First-principles data

Q: What does PBEsol give for IrCu [C2/m]?
A: The incompressibility is 256 GPa.

Task: estimate the MACE-MPA-0 (machine-learned potential) result for MoNi8 [I4/mmm].
Answer: incompressibility 211 GPa

Q: What does SevenNet-l3i5 (machine-learned potential) give for orthorhombic Au₅Ag₄In₂ [#55]?
A: The incompressibility is 94 GPa.

Task: estimate the PBEsol result for rhombohedral NiCu₃Al [#160].
Answer: incompressibility 157 GPa